Compound; Space group; Method; Remark; Shortest interatomic distance involving Nb [Å]
Nb₂O₅; Pbam; GGA-PBE; doubtful; 1.782